crystal, symmetry, system, method, result
orthorhombic Hf₃CBi, "Cmcm, no. 63", -, DFT-r2SCAN, area-averaged γ of the equilibrium crystal shape (ECS) 1.34 J/m^2; dominant facet family's share of the equilibrium crystal shape (ECS) area 32 %; flatness of the Wulff polyhedron 1.38; elongation of the equilibrium crystal shape 1.27; equilibrium morphology sphericity 0.90; formation energy of a 5-nanometer particle -0.369 eV atom⁻¹
TlAs, F-43m, face: (1 0 0), r²SCAN+rVV10, area-averaged γ of the equilibrium crystal shape (ECS) 0.48 J/m^2; flatness of the Wulff polyhedron 1; elongation of the equilibrium crystal shape 1; equilibrium morphology sphericity 0.98; formation energy of a 5-nanometer particle 0.199 eV atom⁻¹; {100} Wulff area fraction 0.0 %
tetragonal CsBa₂Ta₂O₆(BO₃), "P4̄2₁m, no. 113", -, DFT-r2SCAN, area-averaged γ of the equilibrium crystal shape (ECS) 0.49 J/m^2; dominant facet family's share of the equilibrium crystal shape (ECS) area 59 %; flatness of the Wulff polyhedron 2.76; elongation of the equilibrium crystal shape 1; equilibrium morphology sphericity 0.75; formation energy of a 5-nanometer particle -2.947 eV atom⁻¹
trigonal In₃Nb₂O₄, "P3̄m1, no. 164", -, r²SCAN+rVV10, area-averaged γ of the equilibrium crystal shape (ECS) 0.88 J/m^2; dominant facet family's share of the equilibrium crystal shape (ECS) area 48 %; flatness of the Wulff polyhedron 2.24; elongation of the equilibrium crystal shape 1; equilibrium morphology sphericity 0.83; formation energy of a 5-nanometer particle -1.726 eV atom⁻¹